With RPBE//r²SCAN+rVV10, we obtain for the reaction Cl(surface) + HF(g) → F(surface) + HCl(g) on Si(100)-(2×1), with one Cl on each dimer atom, after replacing 1.7 Cl per nm² by F (1.18 nm² cell) (remark: r2SCAN+rVV10 missed its lab check on metals) an integral reaction energy at this coverage, averaged from zero coverage of -0.27 eV and an avg. reaction energy, initial coverage 0.8 nm⁻², final coverage as stated of -0.27 eV. With rev-vdW-DF2//r²SCAN+rVV10, we obtain for the reaction 1/2 Cl2(g) → Cl(surface) on initially bare AlN(10-10), after adsorbing 4.3 Cl per nm² (0.93 nm² cell) (remark: not checked against measurements; a rebuilt layer, which a real surface needn't reach) an integral reaction energy at this coverage, averaged from zero coverage of -1.87 eV and an avg. reaction energy, initial coverage 2.2 nm⁻², final coverage as stated of -2.03 eV. With HSE06//r²SCAN+rVV10, we obtain for the reaction H(g) → H(surface) on clean C(100)-(2×1) surface of diamond, with symmetric dimers, after uptake of 4.0 H atoms/nm² (simulation cell with a 1.01 nm² cross-section parallel to the surface) (remark: r2SCAN+rVV10 missed its lab check on metals; r2SCAN+rVV10's magnetism here may be an artefact) an integral reaction energy at this coverage, averaged from zero coverage of -4.39 eV. Calculations on the reaction N(surface) + 3/2 F2(g) → 3 F(surface) + 1/2 N2(g) on (0001)-oriented β-Si$_3$N$_4$ whose surface, originally holding 6.0 F and 6.0 NH per nm², has lost 4.0 N/nm² and gained 3 F for every N lost (simulation cell with a 1.50 nm² cross-section parallel to the surface) with r²SCAN+rVV10 (remark: not checked against measurements; a rebuilt layer, which a real surface needn't reach) yield an integral reaction energy at this coverage, averaged from zero coverage of -10.50 eV.